{"compound": "Hf4Ti4Ni3Pd", "space_group": "Pm", "method": "HSE06", "computed Eg [eV]": 0.00}
{"compound": "Ba3AlN3", "space_group": "P63/m", "system": "(0001) surface, 11.1 Å film", "method": "r2SCAN", "computed Eg [eV]": 0.84}
{"compound": "Ca4YSe5", "space_group": "I4/mmm", "method": "HSE06", "computed Eg [eV]": 0.00}
{"compound": "(001)-oriented scheelite-type caesium pertechnetate surface", "system": "13.9 Å thick layer", "method": "HSE12s", "computed Eg [eV]": 5.39}
{"compound": "CsYbI3", "space_group": "Pnma", "system": "(001) surface, 12.5 Å film", "method": "HSE06", "remark": "4f levels left out", "computed Eg [eV]": 4.68}
{"compound": "CuSbSTe", "space_group": "C2/m", "method": "HSEsol", "computed Eg [eV]": 0.75}
{"compound": "(11-20)-oriented ordered Mg0.25Zn0.75S0.75Se0.25 surface", "space_group": "P3m1", "system": "7.8 Å thick layer", "method": "HSE06", "computed Eg [eV]": 3.59}
{"compound": "Pd4AuCu", "system": "(110)-oriented film, thickness ≈ 12 Å, Cd substituted for the outermost Au", "method": "HSE06", "computed Eg [eV]": 0.00}
{"compound": "(11-20)-oriented InSbTe2 surface", "space_group": "R3m", "system": "4.3 Å thick layer", "method": "PBEsol", "computed Eg [eV]": 0.98}
{"compound": "Ta6Cr5Mn", "space_group": "Immm", "method": "HSE06", "computed Eg [eV]": 0.00}
{"compound": "Cs2Li2SiO4", "space_group": "P-1", "method": "PBE0", "computed Eg [eV]": 6.28}
{"compound": "Ta2NbAsP2", "space_group": "Amm2", "system": "(010) surface, 14.9 Å film", "method": "PBEsol", "computed Eg [eV]": 0.00}